First-principles data

At the PBEsol on rescaled r2SCAN geometries level, the Mg_Cu-B_i pair in Cu (Fm-3m) (108-atom host supercell) (remark: not checked against measurements; the lone B has another site of nearly the same energy; only an order of magnitude, with no vibrational entropy) shows a base-10 logarithm of the mass-action constant for pair formation at 100 °C (dilute solution, concentrations per host atom) of 3.4 and a base-10 logarithm of the mass-action constant for pair formation at 400 °C (dilute solution, concentrations per host atom) of 2.3.